First-principles data

Within HSE06 hybrid DFT, the (110) face of Bi$_3$NaO$_4$Br$_2$ (Amm2) (7.8 Å film) is found to have a theoretical VBM–CBM gap of 3.33 eV.
Within r2SCAN meta-GGA, TiBaAsPO$_8$ (P3) is found to have a theoretical VBM–CBM gap of 3.29 eV.
Within optB86b-vdW, Ti6Ge2Pt (P-62m) is found to have a theoretical VBM–CBM gap of 0.00 eV.
The (110) face of WSi (P4/nmm) (11.2 Å film) was studied in DFT-LDA, where its theoretical VBM–CBM gap equals 0.00 eV.